First-principles data

Q: What does DFT (LDA) give for the point defect In_Ge (site 2 of 3) in Ge3Sb2Se3Te3 in Cm (on 1 of 9 sublattice sites)?
A: The DOS near EF (about ±0.4 eV) is 0.305 states/eV per atom.

Task: estimate the DFT (r2SCAN) result for the point defect S_Br in MoCs2Br6 in Fm-3m (on 1 of 24 sublattice sites).
Answer: spin polarization near the Fermi level 99.08 %, net μ_spin per cell 7 μB and largest local spin magnetic moment μ_spin 1.635 μB

Q: What does MACE-MPA-0 (machine-learned potential) give for InSc2S in R3m?
A: The formation energy is -1.1 eV per atom.

Q: What does DFT (r2SCAN) give for a (010) slab of NiTaGe in Pnma (d_slab = 5.6 Å)?
A: The DOS near EF (about ±0.2 eV) is 0.678 states/eV per atom.

Q: What does DFT (r2SCAN) give for a (010)-cut slab of NbW2TiO8 (~10 Å thick, indexed on the ordered crystal's axes, outermost O replaced by Se)?
A: The DOS near EF (about ±0.2 eV) is 0.487 states/eV per atom.

Q: What does HSE12s give for SnAuRuEr in I-4m2?
A: The calculated bandgap energy is 0.0 eV.

Q: What does hybrid DFT (HSE06) give for MnTa3 in Pm-3n?
A: The DOS near EF (about ±0.4 eV) is 0.799 states/eV per atom.

Task: estimate the hybrid DFT (HSE06) result for the (010) surface of Y2Cu2O5 in C2/m (3.9 Å film).
Answer: calculated Eg^dir 0.531 eV

Q: What does r²SCAN+SOC give for a (101) slab of Nb5Ta4Hf in P4/mmm (d_slab = 12.9 Å)?
A: The calculated bandgap energy is 0.0 eV.

Q: What does DFT-PBEsol give for HgZn4S3Te2 in R3m?
A: The Hill-averaged shear modulus GH is 23.81 GPa, the Young's modulus E in the Hill approximation is 63.07 GPa, the elastic stiffness constant C11 is 92.10 GPa, the elastic stiffness constant C12 is 45.38 GPa, the elastic stiffness constant C13 is 38.68 GPa and the elastic stiffness constant C33 is 110.8 GPa.

Task: estimate the DFT (r2SCAN) result for the point defect Ca_K (14-fold site) in K3Sb2 in C2/c (on 1 of 18 sublattice sites) (remark: doubtful: the average over energy may be far from the value at the Fermi level itself, and can even change the other way).
Answer: DOS near EF (about ±0.4 eV) 0.610 states/eV per atom

Q: What does r²SCAN+D3(BJ)-ATM give for Ta2NbTi2C5 in R-3m?
A: The DOS near EF (about ±0.4 eV) is 0.280 states/eV per atom.

Q: What does N12 give for F substituting for O (site 2 of 2) in ZnCr2SnO6 in R3 (1 in 24)?
A: The net μ_spin per cell is 24.93 μB and the largest local spin magnetic moment μ_spin is 3.062 μB.

Task: estimate the DFT (LDA) result for a 2D form of SnMnS4 in P2/m (3-layer).
Answer: net magnetization 0.5 Bohr magnetons per atom

Q: What does HSE06+BSE give for sinoite (disilicon dinitride oxide)?
A: The reflectance at 589 nm is 9.134 % and the n at 589 nm is 1.866.
Measurements on Si2N2O (Cmc21) find a refractive index of 1.85 (sinoite, at 589 nm, greatest principal value).

Task: estimate the hybrid DFT (HSE06) result for Hg5ZnCd2S6Se2 in P1.
Answer: calculated bandgap energy 0.9 eV